Al3Ir5SiZn [C2/m] by DFT-r2SCAN -> net magnetic moment μ 0.00 μB per atom
GeMgO6Y2 [R3] by DFT-r2SCAN -> net magnetic moment μ 0.00 μB per atom
Pb2HfO6 [Pbcn] by r²SCAN+rVV10 -> net magnetic moment μ 0.00 μB per atom
Ge2ScTc4 [P42/mnm] by DFT-PBEsol -> net magnetic moment μ 0.00 μB per atom